## BaCuPSe4 (I-4)
PBEsol+D3(BJ) results
atomic volume: 27.2 Å³/atom

## In3Au2Sb5 (C2/m)
r²SCAN results
atomic volume: 26.1 Å³/atom

## HfPd (P4/nmm), -3% biaxial strain in the (110) plane
HSE results
atomic volume: 17.6 Å³/atom

## W5Al2C3 (R-3m)
GGA-PBEsol results
atomic volume: 12.6 Å³/atom